Within DFT-r2SCAN, rhombohedral ScCd2BiO6 in R3, #146 (with the lattice vectors of ScZn2BiO6) (remark: without LO-TO splitting) is found to have a top optical phonon of 777 cm-1.